- TaCuGaAl in Pmmm: HSE06 bulk elastic modulus 153 GPa
- SrMg₂La in P4/mmm: MACE-MPA-0 (machine-learned potential) bulk elastic modulus 27 GPa
- RbCuS in P6₃/mmc: PBEsol bulk elastic modulus 47 GPa
- Fe2Ni3Pd in P4/mmm: r²SCAN bulk elastic modulus 195 GPa
- TiZn₅ in Cmmm: PBEsol bulk elastic modulus 107 GPa
- ordered Ba₀.₅Ca₀.₅O in P6₃/mmc: N12 bulk elastic modulus 90 GPa
- Mg₂Cd₃ZnSe₆ in P4̄m2: PBEsol bulk elastic modulus 52 GPa
- CaY2Ru in P4/mmm: PBEsol bulk elastic modulus 49 GPa
- Pd6AgAu3Sn2 in Cm: MACE-MPA-0 (machine-learned potential) bulk elastic modulus 128 GPa
- B₄AsP₃ in P4̄3m: PBEsol bulk elastic modulus 162 GPa
- BaIrRhB₂ in I4̄m2: HSE06 bulk elastic modulus 104 GPa
- K₅AuP₂ in R3̄m: PBEsol bulk elastic modulus 22 GPa
- titanium nitride in F4̄3m: LDA bulk elastic modulus 228 GPa; vs expt.: TiN (Fm-3m): bulk modulus = 292 GPa
- LiCuS in P6̄m2: PBEsol bulk elastic modulus 60 GPa
- Fe₆Co₂NiPd₃ in C2/m: PBEsol bulk elastic modulus 208 GPa
- TaVRu₂ in P4/mmm: MACE-MPA-0 (machine-learned potential) bulk elastic modulus 224 GPa